CuNb<sub>2</sub>Te<sub>4</sub> [C2/m] by r²SCAN => volume per atom 23.9 Å^3/atom
LaMg<sub>2</sub>Ni<sub>9</sub> [R-3m] by r²SCAN => 5d-projected local density of states at the Fermi level per eV per lanthanum atom 0.30, 4f-projected local density of states at the Fermi level per eV per lanthanum atom 0.059, 3d-projected local density of states at the Fermi level per eV per nickel atom 0.70
Ga<sub>4</sub>PdRh<sub>3</sub> [Pmmm] by r²SCAN => average Rh Bader charge -0.66 e, average Pd Bader charge -0.55 e, average Ga Bader charge 0.63 e
AgBZr [Cmcm] by r²SCAN => unscreened Drude ħω_p 3.86 eV, lowest principal unscreened plasma frequency 2.21 eV, lowest volume plasmon energy E<sub>p</sub> 15.71 eV, total solar absorptance of an opaque surface 47 %, visible transmittance T<sub>vis</sub> at a film thickness of 10 nm 28 %, hyperbolic bandwidth 0.00 eV
monoclinic Br₅CaGeNa [#15] by r²SCAN+rVV10 shifted to the HSE06 gap => direct optical absorption onset E<sub>onset</sub> at 1 μm⁻¹ 4.12 eV, computed absorption onset relative to the band gap 0.09 eV, direct optical absorption onset E<sub>onset</sub> at 10 μm⁻¹ 4.25 eV, direct absorption coefficient at 589 nm 0.00 per μm, theoretical maximum power conversion efficiency of a 0.5 μm thick solar cell from direct absorption 0.0 %
TlCaScCl6 [P-31c] by r²SCAN+rVV10 => energy above hull (E<sub>hull</sub>) 22 meV atom⁻¹, cohesive energy 4.17 eV/atom, theoretical density 3.13 g/cc, heat of formation with spin-orbit effects included -2.296 eV/atom
N<sub>3</sub>Sr<sub>2</sub>W [P-1] by r²SCAN => C44 48.1 GPa, C55 30.0 GPa, C66 38.9 GPa, C14 2.7 GPa, C15 -4.9 GPa, C16 -7.2 GPa
monoclinic AuKPSeS₂ [C2/m, no. 12] by r²SCAN+rVV10 => average K Bader charge 0.84 e, average Au Bader charge 0.11 e, average P Bader charge 0.86 e, average Se Bader charge -0.51 e, average S Bader charge -0.65 e
Bi<sub>4</sub>Sc<sub>2</sub>Sr<sub>3</sub> [C2/m] by r²SCAN+rVV10 => 4d-projected local density of states at the Fermi level per eV per strontium atom 0.20, 3d-projected local density of states at the Fermi level per eV per scandium atom 1.25, 6s-projected local density of states at the Fermi level per eV per bismuth atom 0.006, 6p-projected local density of states at the Fermi level per eV per bismuth atom 0.15
LaRbSe<sub>2</sub> [P6<sub>3</sub>/mmc] by r²SCAN+rVV10 => valence-band separation E<sub>v1</sub> − E<sub>v2</sub> 0.00 eV
Sb<sub>5</sub>Ti<sub>10</sub>V [I422] by r²SCAN => per-atom electron population of the occupied Sb(5p) states 3.8, centroid of the occupied Sb 5p PDOS (E<sub>F</sub> = 0) -3.87 eV
C<sub>17</sub>H<sub>13</sub>ClO<sub>2</sub> [P2<sub>1</sub>] by HSE => computed band gap 4.19 eV